compound & space group & functional & mean interband ε2 from 800 to 2500 nm \\
\hline
Ta$_4$NbRu$_3$ & P4/mmm & DFT-r2SCAN & 41 \\
ZrNb4Ru5 & P4/mmm & DFT-r2SCAN & 37 \\
ErNiSn & Pnma & DFT-r2SCAN & 20 \\
Ba2Rh3Ir2B4 & Fmmm & DFT-r2SCAN & 21 \\
Ca$_5$Ge$_5$Si$_2$ & C2/m & DFT-r2SCAN & 19 \\
Sc$_2$MgSi$_2$ & P4/mbm & DFT-r2SCAN & 23 \\
Ta$_4$W$_3$ & R-3m & DFT-r2SCAN & 17 \\
Sc$_5$CBi$_2$Sb & P4/mmm & DFT-r2SCAN & 18 \\
Ir$_5$Zn & P4/mmm & DFT-r2SCAN & 75 \\
YPd$_7$Zn$_5$ & Imm2 & DFT-r2SCAN & 46 \\
Hf$_3$Mn$_2$Al & P4/mmm & DFT-r2SCAN & 19 \\
Ta$_2$NbTe$_6$ & C2/m & r²SCAN+rVV10 & 18 \\